Computed values

GGA-PBEsol run on ordered SrMg0.5Zn0.5 (space group P4/mmm, No. 123), shear strain of +2.25% between the [100] and [001] directions finished: frequency of the lowest Γ-point optical mode (negative values denote imaginary frequencies) = 79.49 cm-1
r²SCAN run on AgCuGa2O4 (space group P-6m2), -1.2% biaxial strain in the (0001) plane finished: calculated electronic band gap = 0.62 eV
revTPSS run on In3SnGe2Sb3 (space group R3) (remark: doubtful: it includes the strain energy of another functional's geometry) finished: formation enthalpy = 0.03 eV/atom
r²SCAN run on barium calcium tantalate (space group P-3m1, No. 164), shear strain of +3% between the [1-100] and [11-20] directions finished: E_strain = 3.451 meV per atom, shear stress = 2.504 GPa
GAM run on Li3Ba2SrP3 (space group R32, No. 155) finished: m_e* = 0.16 m₀
GGA-PBEsol run on Mg3Zn2Se5 (space group I-4m2) finished: volume = 24.6 Å3/atom
PET-OMat-S+D3(BJ) (machine-learned potential) run on LaScIn2N4 (space group C2/m, No. 12) finished: volume = 13.7 Å3/atom
HSE run on Pt2CuZn (space group I4/mmm, No. 139) finished: electronic density of states near the Fermi level (within about 0.2 eV) = 0.252 states/eV per atom, mean magnitude of the group velocity on the Fermi surface = 11.06 10⁵ m/s
GGA-PBEsol run on YCd2SbO6 (space group R3, No. 146), shear strain of +2.25% between the [0001] and [11-20] directions finished: frequency of the lowest Γ-point optical mode (negative values denote imaginary frequencies) = 86.41 cm-1
HSE run on ordered Cd0.8Hg0.2Se (space group R3m, No. 160), pressurized to 4 GPa finished: frequency of the lowest Γ-point optical mode (negative values denote imaginary frequencies) = 18.21 cm-1
HSE12s run on TiIn3 (space group I4/mmm, No. 139) finished: elastic stiffness c13 = 45.12 GPa, elastic stiffness c33 = 142.1 GPa, elastic stiffness c44 = 41.68 GPa, Poisson's ratio ν_H in the Hill approximation = 0.274, polycrystalline longitudinal sound velocity = 4.306 km s⁻¹, transverse sound velocity v_t of the polycrystalline aggregate = 2.403 km s⁻¹
GGA-PBEsol run on Sr3PbSe4 (space group P4/mmm, No. 123) finished: frequency of the lowest Γ-point optical mode (negative values denote imaginary frequencies) = 35.15 cm-1
GGA-PBEsol run on Sc2HfCu2 (space group P-3m1), on the lattice of Sc2HfIr2 (remark: doubtful: two programs disagree under PBEsol) finished: in-plane ρλ product = 16.09 10⁻¹⁶ Ω m²
GGA-PBEsol run on LaAgMoWO8 (space group I-4, No. 82) finished: formation enthalpy = -2.23 eV/atom
HSE run on GdSnN (space group P4/nmm, No. 129), pressurized to 1 GPa finished: frequency of the lowest Γ-point optical mode (negative values denote imaginary frequencies) = 23.45 cm-1
r²SCAN+D4 run on ordered Cs0.5Rb2.5AuBr2 (space group C2/m, No. 12), (001) plane strained biaxially by -1% finished: frequency of the lowest Γ-point optical mode (negative values denote imaginary frequencies) = 33.16 cm-1, relative permittivity ε_r (electronic contribution, averaged over directions) = 2.820, n_∞ (orientational average) = 1.679